DFT results

Formula	Space group	Functional	Result	experiment
P$_2$RhSc$_6$	P$\bar{6}$2m	r2SCAN	mass per unit volume 4.166 g/cm^3; mean distance to the closest neighbouring atom 2.763 Å; length of lattice vector a 7.236 Å; length of lattice vector c 3.820 Å; mean Rh-site bond distance (CN = 9) 2.755 Å	-
BaSnO$_3$ (barium stannate)	C2/m	r2SCAN+rVV10	mass per unit volume 6.137 g/cm^3; mean distance to the closest neighbouring atom 2.105 Å; length of lattice vector a 14.15 Å; lattice parameter b 3.359 Å; length of lattice vector c 7.274 Å; lattice parameter β (conventional cell) 107.9 deg	BaSnO3 (Pm-3m): density 7.24 g/cm³